First-principles data

SOGGA predicts that C1 Hf1 N1 Ti3 in Amm2 has a density of states within about 0.2 eV of the Fermi level of 0.548 states/eV per atom. r2SCAN gives SrCu2GeSi in I4mm (on the lattice of SrAg2GeSi) a density of states within about 0.2 eV of the Fermi level of 0.353 states/eV per atom, a Drude plasma energy (mean over directions) of 5.355 eV, a Drude plasma energy (in the basal plane) of 4.889 eV, a Drude plasma energy (along c) of 6.182 eV, a resistivity times mean free path, ρλ (mean over directions) of 14.01 10⁻¹⁶ Ω m² and a resistivity times mean free path, ρλ (in the basal plane) of 15.86 10⁻¹⁶ Ω m². LDA predicts that S3 V2 in R-3c (P = 6 GPa) has a density of states within about 0.2 eV of the Fermi level of 0.515 states/eV per atom. vdW-DF2 predicts that Fe2Co in Cmmm has a density of states within about 0.2 eV of the Fermi level of 0.480 states/eV per atom, a spin polarisation near the Fermi level of -30.75 % and a largest spin moment on one atom of 2.691 μB. PBEsol predicts that Au1 In1 Ni2 in P4/mmm (keeping the Pd2AuIn lattice) has a density of states within about 0.2 eV of the Fermi level of 0.452 states/eV per atom, a largest spin moment on one atom of 0.000 μB, a Drude plasma energy (mean over directions) of 2.954 eV, a Drude plasma energy (in the basal plane) of 2.644 eV, a Drude plasma energy (along c) of 3.491 eV and a resistivity times mean free path, ρλ (mean over directions) of 26.93 10⁻¹⁶ Ω m². r2SCAN gives Ba1 Cu1 F1 P1 in P4/nmm (keeping the BaMnPF lattice) a density of states within about 0.2 eV of the Fermi level of 0.375 states/eV per atom. SG4 predicts that TaTiSi4 in C2/m (on the lattice of ZrTiSi4) has a density of states within about 0.2 eV of the Fermi level of 0.398 states/eV per atom. PBEsol predicts that AgZn2GaO4 in I-42m has a density of states within about 0.2 eV of the Fermi level of 0.216 states/eV per atom, a shear modulus (Hill average) of 23.64 GPa, a Young's modulus (Hill average) of 66.96 GPa, an elastic constant C11 of 163.9 GPa, an elastic constant C12 of 134.8 GPa and an elastic constant C13 of 120.8 GPa. optPBE-vdW gives Pd1 Rh2 Zn3 in P4/mmm a density of states within about 0.2 eV of the Fermi level of 0.435 states/eV per atom. LDA predicts that Rh3 Sc2 Ti1 in P4/mmm has a density of states within about 0.2 eV of the Fermi level of 0.693 states/eV per atom. optB88-vdW predicts that SrMgCd2Zn2 in P-3m1 has a density of states within about 0.2 eV of the Fermi level of 0.483 states/eV per atom. HSE06 gives CoNiAl2 in P4/mmm (on the lattice of CoNiZn2) a density of states within about 0.2 eV of the Fermi level of 0.231 states/eV per atom and a mean Fermi velocity of 7.794 10⁵ m/s.